DFT results

| Compound | Case | Functional | Remark | Result |
|---|---|---|---|---|
| bare Ru(0001) | reaction SiMe3(NHSiMe3) → C6H18NSi2* + H* (by C-H scission; SiMe3(NHSiMe3) = hexamethyldisilazane), 1.01 nm² cell | rev-vdW-DF2//r2SCAN+rVV10 | r2SCAN+rVV10 missed its lab check on barriers | activation barrier (from the adsorbed state) 0.42 eV; transition-state energy (relative to the separated reactants) -0.34 eV |
| α-cristobalite SiO₂(101) surface with 4.9 single silanol groups/nm² | reaction O-ZrCl3* + H → O-ZrCl2* + HCl (ligand's removal by a hydrogen atom; following O-H* + ZrCl4 → O-ZrCl3* + HCl; the grafted Zr is bonded to one O and one OH of the surface), A_cell = 1.63 nm² | RPBE//r2SCAN+rVV10 | not checked against measurements; no other adsorption site was searched | adsorption energy before reaction (negative if bound) 0.04 eV |
| Cr/Mo(110) surface alloy with 0.25 ML Cr in the top layer | - | PBEsol | the added element's arrangement is assumed | work function 4.64 eV |
| B1 zirconium mononitride | C substituting for N | PBEsol | not checked against measurements | relaxation volume 2.0 Å³; slope of the formation energy with tensile biaxial strain in the (001) plane -53 meV/%; slope of the formation energy with tensile strain under uniaxial stress along [100] -22 meV/% |
| an isolated pair of neutral H and Ni atoms | lowest electronic state found, classical scattering by the repulsive part of the potential, by centre-of-mass energy | scalar-relativistic MP2 | not checked against measurements; less sure, as one determinant describes the pair poorly | momentum-transfer cross section (at 100 eV) 0.712 Å²; momentum-transfer cross section (at 300 eV) 0.341 Å²; momentum-transfer cross section (at 1000 eV) 0.123 Å²; momentum-transfer cross section (at 3000 eV) 0.0368 Å² |
| unimolecular decomposition of FeOCl(g) to FeO(g) and Cl(g) | - | PBE0-D3(BJ)//ωB97X-D3(BJ) | not checked against measurements; the double hybrid and the other functionals disagree; a ground state's spin is unsure | bond dissociation energy at 0 K 3.99 eV |
| amorphous indium gallium oxide with an atomic In:Ga ratio of 1:1 | O atom (bonded to 2 In and 1 Ga; 3.30 Å from the defect) at an O vacancy (charge 0; the missing O was bonded to 1 In and 2 Ga; nearest metals Ga at 1.6 Å, In at 2.2 Å, Ga at 3.1 Å, Ga at 3.7 Å and In at 3.8 Å) | HSE06 on r2SCAN geometries | such values missed their lab check; a learned potential made the glass | quadrupole coupling C_Q of ¹⁷O 5.07 MHz |
| amorphous In-Ga-Zn-O (In:Ga:Zn = 10:1:1) | Ga atom (bonded to 5 O; 3.90 Å from the defect) at an O vacancy holding one H (charge -1; as H on metal; the missing O was bonded to 3 In; nearest metals Ga at 1.6 Å, In at 2.1 Å, In at 2.1 Å, In at 2.2 Å and In at 3.9 Å) | LAK on r2SCAN geometries | such values missed their lab check; a learned potential made the glass; it may ionize in a larger cell; metals trap two of the electrons, and in HSE06 such forms are almost never as stable as charge +1 | quadrupole coupling C_Q of ⁷¹Ga -23.0 MHz |